[SevenNet-l3i5 (machine-learned potential)] Sc2TaRh9 [P4/mmm], neutral Rh vacancy (site 4 of 4), 48-atom cell, from the pure elements: ΔE_f = 1.76 eV
[r2SCAN meta-GGA] Cs6Tl3Ti3Br16Cl2 [Cm], pair in the middle configuration: minimum Cl–Cl separation = 4.627 Å
[PET-OMAD-S (machine-learned potential)] Cu5Zn6 (010) [Immm], slab thickness = 9.4 Å: specific surface energy = 1.51 J m-2
[r2SCAN meta-GGA] YScO3 [R-3], (10-11) surface, 4.5 Å film: CBM depth below vacuum = 1.01 eV
[r²SCAN+rVV10] MgMnAu2 (110) [Fm-3m], slab thickness = 9.0 Å (remark: doubtful): electronic density of states near the Fermi level (within about 0.2 eV) = 0.420 states/eV per atom
[SCAN+rVV10] RhSbO4 [P21/c], Ti substituting for Sb, 12.5% Ti: computed largest energy gap near the Fermi level = 0.972 eV, computed E_LUMO − E_HOMO = 0.000 eV
[PET-MAD-S 1.6 (machine-learned potential)] Sc3InCr2O12 [Amm2]: v_t (polycrystal) = 3.575 km s⁻¹, θ_D from elastic constants = 525.9 K
[r²SCAN+D3(BJ)] Y2ScIn2 [P4/mbm], (100) surface, 15.6 Å film: WF = 3.42 eV